Simulation summary

With DFT (r2SCAN), we obtain for Ca<sub>4</sub>Mn<sub>4</sub>Sn<sub>3</sub>Ge in I4mm, No. 107 (on the lattice of Sr4Mn4Sn3Ge) a net moment of 1.5 μB/atom. With rVV10, we obtain for As<sub>3</sub>PTe<sub>6</sub> in Cm, No. 8 an energy of formation of 0.0 eV/atom. Calculations on ScInN2 in P-4m2 (-0.75% uniaxial strain along [001]) with sX-LDA yield a theoretical band gap of 1.9 eV. With DFT (r2SCAN), we obtain for EuLaZn<sub>3</sub>In in P3m1, No. 156 a bulk modulus of 45 GPa. Calculations on MgZrAuAg in F-43m, No. 216 with PET-OMat-S (machine-learned potential) yield a longitudinal speed of sound in a polycrystal of 3.893 km/s, a transverse speed of sound in a polycrystal of 1.830 km/s and an elastic Debye temperature of 229.4 K. Calculations on Na<sub>2</sub>Al<sub>2</sub>S<sub>3</sub>Te in C2, No. 5 with DFT (r2SCAN) yield a theoretical band gap of 3.7 eV. With DFT (r2SCAN), we obtain for Li2TaNbO6 in Amm2 a theoretical band gap of 3.9 eV. Calculations on Ru4GeSi in P4/mmm with HISS yield a theoretical band gap of 0.0 eV.